bare Ta(110) substrate, ordered monolayer of the amine C6H7N (R-NH2 → RNH2*, R = phenyl), Γ = 4.35 molecules nm⁻², 2/cell; r2SCAN+rVV10 on rev-vdW-DF2 geometries (remark: not checked against measurements); work function of the uncoated surface 5.01 eV
bare Cu(110) substrate, ordered monolayer of the carboxylic acid C7H6O2 (R-COOH → RCOO* + ½ H2, R = phenyl), Γ = 4.46 molecules nm⁻², 2/cell; BEEF-vdW on rev-vdW-DF2 geometries (remark: not checked against measurements); work function of the uncoated surface 4.66 eV
bare Pt(111) substrate, ordered monolayer of C6H6O (R-OH → RO* + ½ H2, R = phenyl), Γ = 4.28 molecules nm⁻², 2/cell; optB88-vdW on rev-vdW-DF2 geometries (remark: not checked against measurements; noisy by about 0.05 eV); work function of the uncoated surface 5.99 eV
bare Al(111) substrate, ordered monolayer of the phosphonic acid C11H25O4P (R-PO(OH)2 → RPO3H* + ½ H2, R = 11-hydroxyundecyl), Γ = 4.15 molecules nm⁻², 2/cell; r2SCAN+rVV10 on rev-vdW-DF2 geometries (remark: not checked against measurements); work function of the uncoated surface 4.15 eV